[r2SCAN+rVV10] BeP2O6 [P6222]: density ρ = 1.32 g/cm3, energy relative to competing phases = 73 meV atom⁻¹, crystal binding energy relative to isolated atoms = 5.58 eV atom⁻¹
[r2SCAN+U] CsBaCrF6 [P63mc]: density ρ = 4.94 g/cm3, energy relative to competing phases = 28 meV atom⁻¹
[GGA-PBE] TiVCl6 [Fdd2, no. 43]: density ρ = 2.56 g/cm3, energy relative to competing phases = 6 meV atom⁻¹, crystal binding energy relative to isolated atoms = 3.90 eV atom⁻¹
[r²SCAN] VPdP8 [P-31c, no. 163]: density ρ = 4.35 g/cm3, energy relative to competing phases = 50 meV atom⁻¹, crystal binding energy relative to isolated atoms = 3.91 eV atom⁻¹, DOS at E_F = 0.16 per eV per atom
[r²SCAN] NaSnS2 [R-3m, no. 166]: density ρ = 3.89 g/cm3, energy relative to competing phases = 90 meV atom⁻¹, crystal binding energy relative to isolated atoms = 3.37 eV atom⁻¹, DOS at E_F = 0.58 per eV per atom
[r2SCAN+U] Mn3Fe2O2F8 [Pnnm, no. 58]: density ρ = 4.18 g/cm3, energy relative to competing phases = 14 meV atom⁻¹
[r²SCAN] GdCo3Ni2 [P6/mmm]: density ρ = 9.08 g/cm3, energy relative to competing phases = 44 meV atom⁻¹, crystal binding energy relative to isolated atoms = 4.72 eV atom⁻¹, DOS at E_F = 0.96 per eV per atom
[r²SCAN] CuReO4 [I-4]: density ρ = 3.86 g/cm3, energy relative to competing phases = 37 meV atom⁻¹, crystal binding energy relative to isolated atoms = 5.20 eV atom⁻¹ [expt.: CuReO4 (phase not stated): density 5.7 g/cm³]
[r²SCAN] Li5Fe2N4 [I222, no. 23]: density ρ = 3.19 g/cm3, crystal binding energy relative to isolated atoms = 3.79 eV atom⁻¹
[r²SCAN] K2ZnSiTe4 [C2]: density ρ = 3.92 g/cm3, energy relative to competing phases = 19 meV atom⁻¹, crystal binding energy relative to isolated atoms = 2.84 eV atom⁻¹
[r²SCAN] boron orthophosphate [P-43n, no. 218]: density ρ = 2.25 g/cm3, energy relative to competing phases = 16 meV atom⁻¹, crystal binding energy relative to isolated atoms = 5.95 eV atom⁻¹ [expt.: BPO4 (tetragonal, I-4): density 2.807 g/cm³ (X-ray density, hydrothermally grown)]
[GGA-PBE] BTON [Pmma, no. 51]: density ρ = 8.57 g/cm3, crystal binding energy relative to isolated atoms = 6.67 eV atom⁻¹
[r²SCAN] barium indium tantalate [P4/mmm, no. 123]: density ρ = 7.67 g/cm3, crystal binding energy relative to isolated atoms = 6.06 eV atom⁻¹
[r2SCAN+U] Fe8Si3O16 [Cm, no. 8]: density ρ = 4.57 g/cm3, energy relative to competing phases = 64 meV atom⁻¹
[r2SCAN+U] AgVF6 [P42/mcm, no. 132]: density ρ = 4.32 g/cm3, energy relative to competing phases = 7 meV atom⁻¹
[r²SCAN] Na2Hg2O3 [Imm2, no. 44]: density ρ = 7.09 g/cm3, energy relative to competing phases = 56 meV atom⁻¹, crystal binding energy relative to isolated atoms = 2.58 eV atom⁻¹
[r²SCAN] Ca2LaSbO6 [P21/c, no. 14]: density ρ = 5.18 g/cm3, energy relative to competing phases = 64 meV atom⁻¹, crystal binding energy relative to isolated atoms = 5.62 eV atom⁻¹
[r2SCAN+rVV10] NbHSe2 [R3m, no. 160], nonmagnetic calculation: density ρ = 6.16 g/cm3, crystal binding energy relative to isolated atoms = 4.51 eV atom⁻¹
[r²SCAN] Ba4BiAsO [I4mm, no. 107]: density ρ = 5.64 g/cm3, energy relative to competing phases = -7 meV atom⁻¹, crystal binding energy relative to isolated atoms = 4.05 eV atom⁻¹
[r²SCAN] AgMnCrO4 [Imma, no. 74]: density ρ = 5.91 g/cm3, energy relative to competing phases = 86 meV atom⁻¹, crystal binding energy relative to isolated atoms = 4.72 eV atom⁻¹
[r²SCAN] MgPtSi [Imm2, no. 44]: density ρ = 8.40 g/cm3, crystal binding energy relative to isolated atoms = 4.73 eV atom⁻¹, DOS at E_F = 0.271 per eV per atom
[r²SCAN] NaBaSb [F-43m, no. 216]: density ρ = 3.77 g/cm3, energy relative to competing phases = 79 meV atom⁻¹, crystal binding energy relative to isolated atoms = 2.88 eV atom⁻¹
[r2SCAN+rVV10] GdLu3S6 [P21/m, no. 11]: density ρ = 6.63 g/cm3, energy relative to competing phases = -7 meV atom⁻¹, crystal binding energy relative to isolated atoms = 6.01 eV atom⁻¹
[r²SCAN] Y2Co7B3 [P6/mmm]: density ρ = 7.48 g/cm3, energy relative to competing phases = 44 meV atom⁻¹, crystal binding energy relative to isolated atoms = 5.30 eV atom⁻¹, DOS at E_F = 0.51 per eV per atom